Compound  Symmetry  Case  Method  ΔE$_{sub}$ [eV]
wolframite InTaO4  P2/c  Cu substituting for Ta, 1 in 4  r2SCAN  12.75
CdZn$_{2}$Se$_{3}$  I$\bar{4}$m2  Cd-site Ag, 1 out of 5  r2SCAN  1.95